| crystal | system | functional | remark | result |
|---|---|---|---|---|
| isolated slab with 8 metal-atom layers built from bulk ferroelectric Pca21 ZrO2 in the (110) orientation | polarization axis c, +1.5% applied biaxial strain, adsorbate-free | HSE06 on r2SCAN+rVV10 geometries | not checked against measurements; the k-mesh can miss a band edge | ionisation potential averaged over the two faces 6.64 eV; χ (mean of both faces) 1.50 eV; calculated bandgap energy (counting any surface states) 5.15 eV |
| unsupported 8-cation-layer HfO2 (011) slab cleaved from the monoclinic P21/c phase | both in-plane lattice parameters strained by -3%, bare faces | r2SCAN+rVV10 | the same calculation in HSE06 missed its lab check; the k-mesh can miss a band edge | ionisation energy I from bulk Ev (mean of top and bottom faces) 7.65 eV |
| a free-standing (100) film of 4 cation layers cut from polar orthorhombic (Pca21) Hf0.5Zr0.5O2 | polar axis c, Hf and Zr in alternate planes, with 2 H2O taken up on each face per 26 Å² cell | one-shot HSE06 on r2SCAN+rVV10 orbitals and geometries | not checked against measurements; sensitive to the arrangement of H; the k-mesh can miss a band edge | ionization potential (IP) on the positive-polarization side 6.93 eV; E_vac − E_VBM at the negative polar surface 7.24 eV; electron affinity χ of the positively poled surface 1.10 eV; electron affinity χ of the negatively poled surface 1.41 eV; calculated bandgap energy (counting any surface states) 5.82 eV |